DFT results

[ωB97M-V/SMD//B3LYP-D4] sixth transition state in the aqueous cleavage of the Si-N bond of Si(NH2)2F-NHSiH3 (a cluster model of silicon nitride) by HF, 6 further explicit waters, etchant at 1 mol/L, associative path; at this point: H transfer: WBI(Si–N_leaving) = 0.43, intrinsic atomic orbital partial charge on the central silicon atom = 1.84 e, IAO charge on the leaving N = -0.92 e
[ωB97M-V/SMD//B3LYP-D4] second transition state (TS2) for breaking the Si-N bond of the Si3N4 model cluster Si(OH)3-NH2 with H3PO4 in water, 2 further explicit waters, etchant at 1 mol/L, associative path; at this point: Si-N breaks: WBI(Si–N_leaving) = 0.18, intrinsic atomic orbital partial charge on the central silicon atom = 1.92 e, IAO charge on the leaving N = -0.84 e
[ωB97M-V/SMD//B3LYP-D4] first transition state in the aqueous cleavage of the Si-N bond of SiH(OH)2-NHSiH3 (a cluster model of silicon nitride) by acid hydrolysis with H3O⁺, 3 further explicit waters, etchant at 1 mol/L, associative path; at this point: Si-O forms (remark: the vibrations don't confirm a saddle): WBI(Si–N_leaving) = 0.50, intrinsic atomic orbital partial charge on the central silicon atom = 1.62 e, IAO charge on the leaving N = -0.94 e, Wiberg bond index of the forming Si–O bond = 0.15
[ωB97M-V/SMD//B3LYP-D4] transition state 1 of the Si(NH2)(OH)2-NHSiH3 + HF2⁻ reaction in water (Si-N cleavage, silicon nitride cluster model), 3 further explicit waters, etchant at 1 mol/L, associative path; at this point: Si-F forms: WBI(Si–N_leaving) = 0.82, intrinsic atomic orbital partial charge on the central silicon atom = 1.86 e, IAO charge on the leaving N = -1.19 e, Wiberg bond index of the forming Si–F bond = 0.14
[ωB97M-V/SMD//B3LYP-D4] second activated complex in the rupture of the Si–N bond of Si(NH2)2(OH)–NHSiH3 (a cluster mimicking silicon nitride) by H2PO4⁻ in aqueous medium, 3 further explicit waters, etchant at 1 mol/L, associative path; at this point: H transfer: WBI(Si–N_leaving) = 0.54, intrinsic atomic orbital partial charge on the central silicon atom = 1.77 e, IAO charge on the leaving N = -1.08 e
[ωB97M-V/SMD//B3LYP-D4] first transition state in the aqueous cleavage of the Si-N bond of Si(SiH3)(NH2)2-NHSiH3 (a cluster model of silicon-rich nitride) by HF2⁻, 3 further explicit waters, etchant at 1 mol/L, associative path; at this point: Si-F forms: WBI(Si–N_leaving) = 0.87, intrinsic atomic orbital partial charge on the central silicon atom = 1.36 e, IAO charge on the leaving N = -1.16 e, Wiberg bond index of the forming Si–F bond = 0.05
[ωB97M-V/SMD//B3LYP-D4] fifth intermediate in the aqueous cleavage of the Si-N bond of Si(NH2)2F-NHSiH3 (a cluster model of silicon nitride) by HF2⁻ with NH4⁺, 3 further explicit waters, etchant at 1 mol/L, its parts already together, associative path; at this point: adduct: WBI(Si–N_leaving) = 0.43, intrinsic atomic orbital partial charge on the central silicon atom = 1.88 e, IAO charge on the leaving N = -0.94 e
[ωB97M-V/SMD//B3LYP-D4] first intermediate in the aqueous cleavage of the Si-N bond of SiF3-N(SiH3)2 (a cluster model of silicon nitride) by NH2OH (by its O), 3 further explicit waters, etchant at 1 mol/L, associative path; at this point: adduct: WBI(Si–N_leaving) = 0.73, intrinsic atomic orbital partial charge on the central silicon atom = 1.95 e, IAO charge on the leaving N = -1.33 e, Wiberg bond index (WBI) for the new Si-O bond = 0.66
[ωB97M-V/SMD//B3LYP-D4] sixth transition state in the aqueous cleavage of the Si-N bond of Si(NH2)3-N(SiH3)2 (a cluster model of silicon nitride) by HF with H3O⁺, 3 further explicit waters, etchant at 1 mol/L, its parts already together, associative path; at this point: Si-N breaks: WBI(Si–N_leaving) = 0.20, intrinsic atomic orbital partial charge on the central silicon atom = 1.79 e, IAO charge on the leaving N = -1.13 e
[ωB97M-V/SMD//B3LYP-D4] third intermediate in the aqueous cleavage of the Si-N bond of Si(NHSiH3)2F-NHSiH3 (a cluster model of silicon nitride) by H2F3⁻, 3 further explicit waters, etchant at 1 mol/L, associative path; at this point: adduct: WBI(Si–N_leaving) = 0.52, intrinsic atomic orbital partial charge on the central silicon atom = 1.83 e, IAO charge on the leaving N = -0.96 e
[ωB97M-V/SMD//B3LYP-D4] first-formed intermediate en route to Si-N bond rupture when H3PO4 attacks Si(NH2)(OH)2-NHSiH3 (a cluster representing silicon nitride) in water, 3 further explicit waters, etchant at 1 mol/L, associative path; at this point: adduct: WBI(Si–N_leaving) = 0.76, intrinsic atomic orbital partial charge on the central silicon atom = 1.81 e, IAO charge on the leaving N = -1.19 e
[ωB97M-V/SMD//B3LYP-D4] third intermediate in the aqueous cleavage of the Si-N bond of SiH(NH2)2-NHSiH3 (a cluster model of hydrogen-rich nitride or polysilazane) by H3PO4, 3 further explicit waters, etchant at 1 mol/L, associative path; at this point: adduct: WBI(Si–N_leaving) = 0.62, intrinsic atomic orbital partial charge on the central silicon atom = 1.49 e, IAO charge on the leaving N = -1.15 e
[ωB97M-V/SMD//B3LYP-D4] second intermediate in the aqueous cleavage of the Si-N bond of Si(NHSiH3)2F-NHSiH3 (a cluster model of silicon nitride) by HF with acetic acid, 3 further explicit waters, etchant at 1 mol/L, its parts already together, associative path; at this point: adduct: WBI(Si–N_leaving) = 0.76, intrinsic atomic orbital partial charge on the central silicon atom = 1.83 e, IAO charge on the leaving N = -1.16 e
[ωB97M-V/SMD//B3LYP-D4] the second transition state in the aqueous cleavage of the Si-N bond of Si(NHSiH3)F2-NHSiH3 (a cluster model of silicon nitride) by OH⁻, 3 further explicit waters, etchant at 1 mol/L, associative path; at this point: H transfer: WBI(Si–N_leaving) = 0.51, intrinsic atomic orbital partial charge on the central silicon atom = 1.87 e, IAO charge on the leaving N = -1.04 e
[ωB97M-V/SMD//B3LYP-D4] intermediate in the aqueous cleavage of the Si-N bond of Si(NHSiH3)3-NH2 (a cluster model of silicon nitride) by water (helped by NH4⁺), 3 further explicit waters, etchant at 1 mol/L, associative path; at this point: adduct: WBI(Si–N_leaving) = 0.40, intrinsic atomic orbital partial charge on the central silicon atom = 1.71 e, IAO charge on the leaving N = -0.77 e, Wiberg bond index (WBI) for the new Si-O bond = 0.53
[ωB97M-V/SMD//B3LYP-D4] first transition state in the aqueous cleavage of the Si-N bond of SiH-NH at a corner of the cage Si4(NH)6, whose other corners bear H (a cluster model of silicon nitride) by HF, 3 further explicit waters, etchant at 1 mol/L, associative path; at this point: Si-F forms: WBI(Si–N_leaving) = 0.52, intrinsic atomic orbital partial charge on the central silicon atom = 1.47 e, IAO charge on the leaving N = -0.95 e, Wiberg bond index of the forming Si–F bond = 0.19
[ωB97M-V/SMD//B3LYP-D4] third intermediate in the aqueous cleavage of the Si-N bond of Si(NH2)2F-NHSiH3 (a cluster model of silicon nitride) by HF2⁻, 2 further explicit waters, etchant at 1 mol/L, associative path; at this point: adduct: WBI(Si–N_leaving) = 0.59, intrinsic atomic orbital partial charge on the central silicon atom = 1.85 e, IAO charge on the leaving N = -1.17 e
[ωB97M-V/SMD//B3LYP-D4] fourth transition state in the aqueous cleavage of the Si-N bond of Si(NH2)3-N(CH3)SiH3 (a cluster model of SiCN) by acid hydrolysis with H3O⁺, 3 further explicit waters, etchant at 1 mol/L, associative path; at this point: Si-O forms and 2 H transfers: WBI(Si–N_leaving) = 0.68, intrinsic atomic orbital partial charge on the central silicon atom = 1.71 e, IAO charge on the leaving N = -1.01 e, Wiberg bond index of the forming Si–O bond = 0.33
[ωB97M-V/SMD//B3LYP-D4] third intermediate in the aqueous cleavage of the Si-N bond of Si(OH)3-NH2 (a cluster model of silicon nitride) by F⁻, 3 further explicit waters, etchant at 1 mol/L, associative path; at this point: adduct: WBI(Si–N_leaving) = 0.37, intrinsic atomic orbital partial charge on the central silicon atom = 1.86 e, IAO charge on the leaving N = -0.77 e, Wiberg bond index (WBI) for the new Si-F bond = 0.49
[ωB97M-V/SMD//B3LYP-D4] first-formed intermediate en route to Si-N bond rupture when H2SO4 attacks SiF3-NHSiH3 (a cluster representing silicon nitride) in water, 3 further explicit waters, etchant at 1 mol/L, its parts already together, associative path; at this point: adduct: WBI(Si–N_leaving) = 0.81, intrinsic atomic orbital partial charge on the central silicon atom = 1.97 e, IAO charge on the leaving N = -1.20 e, Wiberg bond index (WBI) for the new Si-O bond = 0.39
[ωB97M-V/SMD//B3LYP-D4] second transition state (TS2) for breaking the Si-N bond of the Si3N4 model cluster Si(NHSiH3)(NH2)2-NH2 with H3PO4 in water, 3 further explicit waters, etchant at 1 mol/L, associative path; at this point: 2 H transfers: WBI(Si–N_leaving) = 0.45, intrinsic atomic orbital partial charge on the central silicon atom = 1.72 e, IAO charge on the leaving N = -0.77 e
[ωB97M-V/SMD//B3LYP-D4] first transition state in the aqueous cleavage of the Si-N bond of Si(NH2)3-N(SiH3)2 (a cluster model of silicon nitride) by HF with H3PO4, 3 further explicit waters, etchant at 1 mol/L, its parts already together, associative path; at this point: Si-F forms: WBI(Si–N_leaving) = 0.78, intrinsic atomic orbital partial charge on the central silicon atom = 1.75 e, IAO charge on the leaving N = -1.31 e, Wiberg bond index of the forming Si–F bond = 0.22
[ωB97M-V/SMD//B3LYP-D4] first saddle point on the reaction path for Si–N bond breaking by water with HF assistance in the water-solvated SiN_x model cluster Si(NH2)3-N(SiH3)2, 3 further explicit waters, etchant at 1 mol/L, associative path; at this point: Si-O forms: WBI(Si–N_leaving) = 0.75, intrinsic atomic orbital partial charge on the central silicon atom = 1.73 e, IAO charge on the leaving N = -1.33 e, Wiberg bond index of the forming Si–O bond = 0.11
[ωB97M-V/SMD//B3LYP-D4] sixth transition state in the aqueous cleavage of the Si-N bond of Si(NH2)F2-N(SiH3)2 (a cluster model of silicon nitride) by HF2⁻, 3 further explicit waters, etchant at 1 mol/L, associative path; at this point: Si-N breaks: WBI(Si–N_leaving) = 0.16, intrinsic atomic orbital partial charge on the central silicon atom = 1.95 e, IAO charge on the leaving N = -1.15 e
[ωB97M-V/SMD//B3LYP-D4] second intermediate formed during Si–N scission of Si(OH)F2-NHSiH3 (Si3N4 cluster model) by aqueous H3PO4, 3 further explicit waters, etchant at 1 mol/L, associative path; at this point: adduct: WBI(Si–N_leaving) = 0.46, intrinsic atomic orbital partial charge on the central silicon atom = 1.96 e, IAO charge on the leaving N = -0.95 e
[ωB97M-V/SMD//B3LYP-D4] fourth transition state in the aqueous cleavage of the Si-N bond of Si(OSiH3)2(OH)-NHSiH3 (a cluster model of silicon oxynitride) by water, 3 further explicit waters, in pure water, associative path; at this point: Si-N breaks: WBI(Si–N_leaving) = 0.17, intrinsic atomic orbital partial charge on the central silicon atom = 1.89 e, IAO charge on the leaving N = -0.97 e
[ωB97M-V/SMD//B3LYP-D4] fifth transition state in the aqueous cleavage of the Si-N bond of Si(NH2)2(OH)-NHSiH3 (a cluster model of silicon nitride) by F⁻ with NH4⁺, 3 further explicit waters, etchant at 1 mol/L, its parts already together, associative path; at this point: Si-N breaks: WBI(Si–N_leaving) = 0.20, intrinsic atomic orbital partial charge on the central silicon atom = 1.82 e, IAO charge on the leaving N = -0.97 e
[ωB97M-V/SMD//B3LYP-D4] the second intermediate in the aqueous cleavage of the Si-N bond of SiF3-N(SiH3)2 (a cluster model of silicon nitride) by H2SO4, 3 further explicit waters, etchant at 1 mol/L, its parts already together, associative path; at this point: adduct: WBI(Si–N_leaving) = 0.55, intrinsic atomic orbital partial charge on the central silicon atom = 2.01 e, IAO charge on the leaving N = -1.12 e, Wiberg bond index (WBI) for the new Si-O bond = 0.63
[ωB97M-V/SMD//B3LYP-D4] third intermediate in the aqueous cleavage of the Si-N bond of Si(NH2)3-N(SiH3)2 (a cluster model of silicon nitride) by water (helped by NH4⁺), 3 further explicit waters, etchant at 1 mol/L, associative path; at this point: adduct: WBI(Si–N_leaving) = 0.61, intrinsic atomic orbital partial charge on the central silicon atom = 1.70 e, IAO charge on the leaving N = -1.32 e
[ωB97M-V/SMD//B3LYP-D4] transition state 1 of the Si(OH)3-NHSi(OH)3 + HF2⁻ reaction in water (Si-N cleavage, silicon nitride cluster model), 3 further explicit waters, etchant at 1 mol/L, associative path; at this point: Si-F forms: WBI(Si–N_leaving) = 0.54, intrinsic atomic orbital partial charge on the central silicon atom = 1.90 e, IAO charge on the leaving N = -1.00 e, Wiberg bond index of the forming Si–F bond = 0.20
[ωB97M-V/SMD//B3LYP-D4] sixth transition state in the aqueous cleavage of the Si-N bond of Si(NH2)2(OH)-N(SiH3)2 (a cluster model of silicon nitride) by HF with H3O⁺, 3 further explicit waters, etchant at 1 mol/L, its parts already together, associative path; at this point: Si-N breaks: WBI(Si–N_leaving) = 0.14, intrinsic atomic orbital partial charge on the central silicon atom = 1.86 e, IAO charge on the leaving N = -1.15 e
[ωB97M-V/SMD//B3LYP-D4] intermediate in the aqueous cleavage of the Si-N bond of Si(OH)3-NHSiH3 (a cluster model of silicon nitride) by H2F3⁻, 3 further explicit waters, etchant at 1 mol/L, associative path; at this point: adduct: WBI(Si–N_leaving) = 0.41, intrinsic atomic orbital partial charge on the central silicon atom = 1.89 e, IAO charge on the leaving N = -0.95 e, Wiberg bond index (WBI) for the new Si-F bond = 0.51